DFT results

CoIr2Pd2 (space group I4/mmm) by PBEsol => calculated band gap 0.0 eV
SiC (space group P3m1) by evGW0@PBEsol => calculated band gap 1.8 eV; vs measured: SiC (4H, P63mc): band gap 3.26 eV (indirect)
D019 Ir$_{3}$Mo by HSE06 => calculated band gap 0.0 eV
SnCdPb$_{2}$S$_{4}$ (space group P4mm) by HSE06 => calculated band gap 0.2 eV
KIBr2 (space group R-3m) by PBE0-1/3+SOC => calculated band gap 4.0 eV
Ni$_{2}$Nb$_{3}$ (space group P6$_{3}$/mmc), shear strain of +3.38% between the [11$\bar{2}$0] and [0001] directions by LDA => calculated band gap 0.0 eV
AuRbH$_{2}$S$_{2}$ (space group Pm) by PBEsol+SOC => calculated band gap 1.0 eV
D022 NbAl3 (space group I4/mmm), +1% biaxial strain in the (110) plane by HISS => calculated band gap 0.0 eV; vs measured: unstrained NbAl3 (phase not stated): band gap 0 eV (metallic, no gap)